NbW2CN2 (Amm2), -2% uniaxial strain along [100] by PBEsol -> cell volume per atom 10.2 Å3/atom